Computed values

| Crystal | Symmetry | System | Functional | Remark | Nuclear quadrupole coupling constant (NQCC) of gallium-69 [MHz] | Quadrupolar asymmetry parameter ηQ | ∫(ρ↑ − ρ↓) dV over the atom's Voronoi cell [electrons] | net s-electron spin within the atom's projector augmented-wave sphere [electrons] | Local p-channel spin population (PAW-sphere projection) [electrons] | d-projected spin magnetization within the atom's PAW sphere [electrons] |
|---|---|---|---|---|---|---|---|---|---|---|
| wurtzite GaN | P63mc | Fe on Ga's site next to interstitial N, charge +2, spin 2, about C1 symmetry, nucleus: Ga with 4 N at 1.93 to 1.96 Å, 3.18 Å from the atom with the most spin | HSE06 | may be spin-contaminated | -8.22 | 0.28 | 0.008 | 0.002 | 0.005 | 0.003 |